Computed values

According to HSE06, NaLaRe2O6 in No. 26 has a theoretical band gap of 2.3 eV.
At the r2SCAN level, Hf2Mn2CoGa in No. 12 shows a magnetic moment of 0.0 μ_B/atom.